Computed values

Task: estimate the r2SCANh result for LiGaSi<sub>2</sub>As<sub>4</sub> in I-4.
Answer: magnetic moment 0.00 μ_B/atom

Q: What does r2SCAN+rVV10 give for Y2BiO2 in I4/mmm?
A: The cell volume per atom is 20.0 A^3/atom.

Q: What does HSE give for ThOs<sub>2</sub>P<sub>2</sub> in P3<sub>2</sub>21?
A: The calculated E<sub>g</sub> is 0.65 eV.

Q: What does G0W0 from r2SCAN, with spin-orbit coupling where it matters, at 300 K give for ScSnS<sub>3</sub> in R-3 (start: r²SCAN, carriers: holes)?
A: The hole DOS effective mass (G0W0) is 4.12 mₑ.

Task: estimate the r2SCAN, of the electrons alone, at long wavelengths result for Ga4SbAs3 in P-43m.
Answer: optical anisotropy Δn 0.000 and optical refractive index 3.601

Task: estimate the r²SCAN result for TlPb6BiNiSi6O21 in R32.
Answer: phonon MFP at 50% of cumulative κ<sub>L</sub> at 300 K from the Boltzmann transport equation with r2SCAN 14.1 nm and τ<sub>4ph</sub>⁻¹/τ<sub>tot</sub>⁻¹ for heat-carrying modes (r2SCAN-BTE, T = 300 K) 16.0 %

Task: estimate the r²SCAN result for BaFeO<sub>3</sub> in P6<sub>3</sub>/mmc.
Answer: shear modulus G 71 GPa and modulus of elasticity in tension 179 GPa

Task: estimate the r²SCAN result for the (101) Al<sub>4</sub>Si<sub>3</sub>O<sub>12</sub> surface in I4<sub>1</sub>22.
Answer: E<sub>surf</sub> 1.33 J/m²

Q: What does r2SCAN+rVV10 give for CNOF<sub>5</sub> in P1?
A: The cell volume per atom is 13.2 A^3/atom.

Q: What does r²SCAN give for Mo<sub>2</sub>CuIn<sub>8</sub> in P4/mmm (spin-orbit: if heavy)?
A: The α²F-weighted log-average phonon energy from r2SCAN, including any correction for SOC is 13.2 meV and the r2SCAN λ⟨ω²⟩ with spin-orbit correction where applied is 68 meV².

Q: What does r²SCAN give for Cs2KSc(BO3)2 in P21 (temperature: 300)?
A: The phonon thermal conductivity κ<sub>ph</sub> in the direction where it is highest, from the Boltzmann equation with r2SCAN at 300 K is 0.80 W/m-K, the average LTC at 300 K excluding isotope scattering, from r2SCAN Boltzmann transport calculations is 0.74 W/m-K, the τ<sub>4ph</sub>⁻¹/τ<sub>tot</sub>⁻¹ for heat-carrying modes (r2SCAN-BTE, T = 300 K) is 20.9 %, the phonon MFP at 50% of cumulative κ<sub>L</sub> at 300 K from the Boltzmann transport equation with r2SCAN is 16.2 nm, the r2SCAN-BTE κ<sub>l</sub> ∥ a at 300 K is 0.79 W/m-K and the phonon thermal conductivity along b at 300 K from r²SCAN Boltzmann transport calculations is 0.79 W/m-K.

Task: estimate the AMSET without the carriers' screening of phonons (r2SCAN's bands fitted to HSE06's, with spin-orbit coupling) result for Ag<sub>3</sub>Cu<sub>8</sub>AuO<sub>6</sub> in C2/m (temperature: 600, bands: hse06, carriers: electrons, doping: 19).
Answer: AMSET-predicted Seebeck coefficient α at 600 K for 10¹⁹ cm⁻³ electron doping -430 μV K⁻¹, AMSET-calculated power factor (PF) at 600 K, maximised over electron concentration 8.6 μW/(cm K²), (S²σ)_max along the best-performing axis (n-type, T = 600 K, AMSET) 13.1 μW/(cm K²), n-type power factor anisotropy at 600 K (AMSET, best-axis peak over worst-axis value at the same doping) 2.2 and peak n-type ZT at 600 K with an assumed lattice thermal conductivity 0.41

Q: What does r2SCAN+rVV10 give for the (0001) 3R-calcium disilicide surface in R-3m?
A: The E<sub>surf</sub> is 1.34 J/m².

Q: What does r²SCAN give for the (2-1-12) Mn<sub>6</sub>Sc<sub>2</sub>S<sub>9</sub> surface in P-31m?
A: The E<sub>surf</sub> is 0.45 J/m².

Q: What does HSE give for Rb4RuF6 in R-3c, no. 167?
A: The ω<sub>max</sub>(Γ) in HSE06 without LO-TO splitting is 408 cm-1, the integrated molar absorption coefficient of the strongest IR line at the HSE06 level is 524 km/mol per formula unit, the total IR intensity per unit volume (HSE06) is 7.17 km/mol per Å³, the fraction of the total IR intensity in the strongest line (HSE06) is 34 % and the HSE06 frequency of the most intense IR mode is 356 cm-1.

Q: What does phonons alone in r2SCAN, at 300 K give for In<sub>3</sub>SnO<sub>6</sub> in R3?
A: The electron MFP at 300 K from r²SCAN is 6.6 nm.